At the r2SCAN molecular dynamics level, the recoil ejection of SiH from the surface of H-capped Si0.5Ge0.5(100)-(2×1) surface (one H per dimer atom) to which 3.3 O per nm² have been added (single trajectory, 15.58 eV kick to the whole SiH group along the outward normal (1 Si-Ge and 2 Si-O surface bonds, Si 1.36 Å below the topmost atom), 1.22 nm² surface cell at 0 K) shows a SiH restoring force (t = 5.35 fs) of 6.78 eV/Å, a SiH restoring force (t = 11.46 fs) of 7.53 eV/Å, a SiH restoring force (t = 17.97 fs) of 5.52 eV/Å, a SiH restoring force (t = 26.84 fs) of 3.63 eV/Å, a SiH restoring force (t = 37.93 fs) of 2.01 eV/Å and a SiH restoring force (t = 49.78 fs) of 1.66 eV/Å.